Simulation summary

[DFT-HSE06] Al replacing N in the TiN(001) / a-HfO2 / TiN(001) stack with 5.2 O atoms per nm² in excess, 0.7 Å from the electrode's outer plane at interface 1, at a site bonded to 1 Hf + 5 Ti, 8.6×10¹³ per cm² (remark: one site in one model; the defect moves or rebonds away from this site; includes another atom's leaving its site; includes a wider rearrangement of the stack; only its sign was checked against measurements): electron barrier shift (positive for an increase in effective work function) = -0.70 eV